First-principles data

crystal & space group & case & functional & remark & result \\
\hline
Ag2Zn2AlGaTe6 & P1 & - & PBEsol+D3(BJ) & - & theoretical minimum direct band gap 0.233 eV \\
Ga₂AlN₂P & Imm2 & under biaxial strain of +2.4% in the (001) plane, other dimensions fixed & GGA-PBEsol & - & mean nearest-neighbour (NN) spacing 2.019 Å; smallest first-neighbour distance of phosphorus 2.313 Å; longest center-to-vertex distance in the P coordination polyhedron 2.347 Å \\
Nb3Ru4Cu & I4/mmm & -2.4% biaxial strain in the (001) plane & GGA-PBEsol & - & mean atomic volume 14 Å³ per atom \\
Si₇C & Pm & - & r2SCAN meta-GGA & - & E_form 0.2 eV per atom \\
PbGe₂Br₆ & C2/m & - & DFT-LDA & doubtful: it relaxed to a cell whose proportions differ from the given one's by over 8% & theoretical band gap Eg 2.2 eV \\
NaHClBr & Cm & ε_biax = +0.75% in the (100) plane & r2SCAN+D3(BJ) & without LO-TO splitting & highest-frequency Γ mode without LO–TO splitting 1232 1/cm \\
H₂InI₃Br₂ & P1 & - & HSE06+D3(BJ) & - & E_form -0.6 eV per atom \\
KSe₈ & I4/mmm & - & DFT-LDA & - & E_form 0.0 eV per atom \\